DFT results

| Crystal | Symmetry | Case | Functional | Calculated band gap [eV] |
|---|---|---|---|---|
| GaB3N2P2 | - | freestanding sheet, in-plane uniaxial ε = +2%, ⊥ shortest lattice translation, other dimensions kept constant | PBEsol | 1.49 |
| trigonal ZnCd3S3Te | P3m1 | +1% uniaxial deformation along [11-20] | HSE06 | 0.62 |
| hexagonal Ni5Ir | P-62m | - | HSEsol | 0.00 |
| tetragonal Ta8SeS3 | I4mm | - | r2SCAN+rVV10 | 0.00 |